Relaxed structures from a DFT study of the aqueous cleavage of the Si-N bond of Si(NH2)2F-NHSiH3 (a cluster model of silicon nitride) by water (helped by H2SO4); 3 further explicit waters, its parts already together

They can include metastable forms and fragments. Learned potentials proposed many of the starting structures.

The reactants' complex (1 F, 18 H, 3 N, 8 O, 1 S and 2 Si atoms, singlet), relaxed in B3LYP-D4 in a continuum of water:
33
pbc="F F F"
N -0.907 -1.995 0.998
Si -2.165 -0.967 0.194
N -2.625 0.169 1.354
F -3.273 -2.075 -0.169
N -1.571 -0.316 -1.23
Si -1.709 -0.816 -2.898
O 0.333 -3.316 -1.116
O 1.105 1.082 -0.98
S 2.038 0.011 -0.284
O 2.058 -1.105 -1.22
O 1.404 -0.332 1
O 3.345 0.637 -0.093
O -0.205 1.511 2.426
O 3.488 3.185 1.12
O 0.807 3.153 0.465
H -1.215 -2.478 1.852
H -0.539 -2.71 0.321
H -2.922 -0.15 2.278
H -3.201 0.959 1.055
H -0.878 0.431 -1.096
H -2.431 0.208 -3.693
H -2.459 -2.09 -2.941
H -0.359 -0.992 -3.482
H 0.992 -2.592 -1.199
H 0.855 -4.119 -0.966
H 0.992 1.948 -0.407
H -0.07 -1.42 1.232
H -1.056 1.158 2.088
H 0.446 0.86 2.093
H 3.568 2.303 0.696
H 4.053 3.77 0.593
H 1.729 3.35 0.759
H 0.37 2.737 1.25
